Calculated properties

## ordered GeSe₀.₇₅S₀.₂₅ [P1̄], Ge-site Ta (TaGe), ordered alloy, host site 2i (neighbors: 1 × S, 2 × Se, ⟨d⟩ = 2.53 Å)
HSE06 results
minimum Ta–S interatomic distance in charge state 0: 2.50 Å
Ta off-site displacement, q = 0: 0.78 Å
minimum Ta–S interatomic distance in charge state -1: 2.48 Å
Ta off-site displacement, q = -1: 0.78 Å
minimum Ta–S interatomic distance in charge state -2: 2.48 Å
Ta off-site displacement, q = -2: 0.82 Å